Calculated properties

compound; space group; method; result
AlO2Rb (111) surface; Fd-3m; r2SCAN+rVV10; "semilocal EA 0.57 eV; semilocal ionisation potential IP = E_vac − EV 4.81 eV"
GaGe5Mn6Zr; P-6m2; DFT-r2SCAN; magnetization M 0.00 μB per atom